Computed values

DFT (PBE) run on hexagonal MnFeGe in P63/mmc, #194 finished: density of electronic states g(E) within roughly 0.2 eV on either side of the Fermi level = 0.719 states/eV per atom, spin polarisation near the Fermi level = 2.44 %, max. atomic spin moment ms = 2.334 μB